Simulation summary

[r²SCAN+rVV10] amorphous LaAlO3 network, reaction Al-O + CH3OH → Al-OCH3 + H-O of one molecule with one Al-O bond, at one 1.75 Å bond picked as typical, with the attacked Al bonded to 4 O, and the leaving O to 2 Al and 2 La at angles of 85°, 121° and 126° to the bond, before the molecule comes (remark: a learned potential made the glass): Bader effective charge of the Al being attacked = 2.47 e, Bader charge on the leaving O atom = -1.63 e